At the LDA level, the sodium lithium niobium oxide NaLiNb2O6 (R3, no. 146) shows a mean electronic relative permittivity of 5.356, a long-wavelength refractive index (mean over directions) of 2.314 and a birefringence (extraordinary less ordinary index) of -0.057.